{"compound": "rhombohedral SrAu2Ga", "space_group": "R-3m, rhombohedral", "method": "DFT-r2SCAN", "E_form [eV/atom]": -0.61}
{"compound": "Sr2Si3GeO10", "space_group": "P-1", "method": "DFT-r2SCAN", "me* [mₑ]": 0.50}
{"compound": "Ru5PdSi4", "space_group": "P4/mmm", "method": "WC", "average DOS within approximately ±0.2 eV of the Fermi level [states/eV per atom]": 0.684}
{"compound": "monoclinic Cu2Al2SeS3", "space_group": "C2, monoclinic", "method": "SOGGA", "cell volume per atom [Å3/atom]": 18.6}
{"compound": "MgCdSTe", "space_group": "R3m", "system": "+2% biaxial strain in the (0001) plane, other dimensions held", "method": "DFT-r2SCAN", "strain energy per atom [meV per atom]": 6.916, "average in-plane stress (σxx + σyy)/2 (tensile > 0) [GPa]": 1.989}
{"compound": "orthorhombic Ru2PtNi", "space_group": "Cmmm, orthorhombic", "method": "DFT-r2SCAN", "λe-ph": 0.717, "electron mean free path at room temperature [nm]": 3.258}
{"compound": "trigonal In3BN3P", "space_group": "P3m1, trigonal", "method": "DFT-r2SCAN", "lattice parameter a [Å]": 3.448, "lattice constant c [Å]": 11.51, "ρ_calc [g/cc]": 5.997, "average nearest-neighbor distance [Å]": 1.987, "shortest In–neighbor distance in the first coordination shell [Å]": 2.132, "distance from indium to the furthest atom in its first coordination sphere [Å]": 2.152}
{"compound": "SiSn", "space_group": "P-6m2", "method": "PET-OMAD-S (machine-learned potential)", "remark": "without LO-TO splitting", "highest optical phonon frequency at Γ [cm⁻¹]": 423}